Simulation summary

| Crystal | Symmetry | Functional | Result |
|---|---|---|---|
| γ-TiCu | P4/nmm | LDA | electronic DOS in a window of about ±0.2 eV centered on the Fermi energy 0.579 states/eV per atom; Fermi velocity averaged over the Fermi surface 4.126 10⁵ m/s |
| Pt2Cu3Al3 | P-6m2 | PW91 | electronic DOS in a window of about ±0.2 eV centered on the Fermi energy 0.447 states/eV per atom |